Crystal	System	Theory	Remark	Average oxygen Born charge along a [e]	Average Born effective charge of O along the b axis [e]	Average dynamical effective charge of oxygen in the c direction [e]
CaTiO$_{3}$-based perovskite alloy with 1 Zn on the Ti sublattice and 2 La on the Ca sublattice per 8 formula units	lowest-energy configuration found, zero stress, space group P1, pseudocubic axes with a ≤ b ≤ c	PBEsol on r2SCAN+rVV10 geometries	not checked against measurements	-2.97	-2.95	-2.92